Calculated properties

the reaction ZnCl2* → ZnCl* + Cl* on Rh(111) precovered with 11.9 Zn per nm², 1.01 nm² cell | harmonic transition-state theory on rev-vdW-DF2 (remark: this method missed its lab check on clean surfaces' barriers; the surface itself rearranges; the layer rearranges into a higher form than its reference, and a lower one may exist) | log10(k_rev/s⁻¹) at 300 °C, per site at unit coverages 11.4